Calculated properties

[LDA] Cs2CuAgO2 (Fmmm): electron effective mass = 0.39 m₀
[TASK] LiLuSTe (P3m1) (remark: doubtful): electron effective mass = 0.78 m₀
[HISS] RhBr3 (C2/m): electron effective mass = 1.15 m₀
[rev-vdW-DF2] BiSbS2I2 (Pmn21): electron effective mass = 0.33 m₀
[PBEsol] FeOs3In12 (Amm2) (remark: doubtful: the gap is so narrow that the bands may be inverted): electron effective mass = 0.83 m₀
[mBJ] Sr2CaPbSe4 (P2/m): electron effective mass = 0.37 m₀
[AK13] Mg2Ge3O8 (C2/m): electron effective mass = 0.48 m₀
[r2SCAN] ScTaN2O (Ima2): electron effective mass = 0.47 m₀
[PBEsol] Ca3Y3P3Te2S (Cm) (remark: doubtful): electron effective mass = 0.29 m₀
[r²SCAN+D3(BJ)] Sn4PtS10 (C2/m), two-dimensional crystal, number of layers: 1 (remark: doubtful): electron effective mass = 0.50 m₀
[r²SCAN+rVV10] Tl2O (R-3m): electron effective mass = 0.18 m₀
[AM05] Ba4AgAuO4F2 (C2/m) (remark: doubtful): electron effective mass = 1.04 m₀
[r2SCAN] Cs4BeP2 (R-3m): electron effective mass = 0.38 m₀
[HISS] Mg2Ga2S5 (P-3m1), two-dimensional crystal, number of layers: 1: electron effective mass = 0.21 m₀
[HSE06] Ga4AlSb5 (I-4): electron effective mass = 0.05 m₀
[r²SCAN+D3(BJ)] ThNAt (P4/nmm): electron effective mass = 0.78 m₀